DFT-PBEsol predicts that a substitutional Ca impurity at the Zr site in WC-type ZrTe (1-in-18 replacement) has an energy of substitution of 0.15 eV.
r²SCAN+rVV10 predicts that a neutral Sb antisite on the P site in triclinic SbP (space group P-1) (calculated in a cell of 36 atoms) (remark: doubtful: the cells may differ in a second way, such as a distortion that only some of them made, so their differences needn't come from the stated change) has a DOS near E<sub>F</sub> (about ±0.4 eV) of 0.157 states/eV per atom.
r²SCAN+SOC predicts that the (10-10) surface of Zr2MoB6 (space group P6/mmm) (18.6 Å film) has a DOS near E<sub>F</sub> (about ±0.2 eV) of 0.386 states/eV per atom.
DFT-PBEsol gives a (010)-oriented surface of monoclinic BeZnS<sub>2</sub> (space group Cm) (t<sub>film</sub> = 7.2 Å) an ionization energy of 6.30 eV.
DFT-r2SCAN gives Cu4Zn8Sn (space group C2/m) a unit cell dimension a of 9.991 Å, a lattice parameter b of 8.621 Å and a c of 5.017 Å.
PET-MAD-S 1.6 (machine-learned potential) predicts that orthorhombic CsBeF<sub>3</sub> (space group P2<sub>1</sub>2<sub>1</sub>2<sub>1</sub>) (remark: doubtful) has a frequency of the lowest Γ-point optical mode (negative values denote imaginary frequencies) of 15.21 cm⁻¹.
DFT-PBEsol predicts that Yb2Pd5Pt (space group I4/mmm) has a formation energy per atom of -0.66 eV/atom.
DFT-PBEsol gives tetragonal AgZn<sub>2</sub>Ga (space group P4/mmm) a DOS near E<sub>F</sub> (about ±0.2 eV) of 0.268 states/eV per atom, an elastic stiffness coefficient c<sub>11</sub> of 86.86 GPa, an elastic stiffness coefficient c<sub>12</sub> of 96.60 GPa, an elastic stiffness coefficient c<sub>13</sub> of 80.20 GPa, an elastic stiffness coefficient c<sub>33</sub> of 159.2 GPa and an elastic stiffness coefficient c<sub>44</sub> of 55.38 GPa.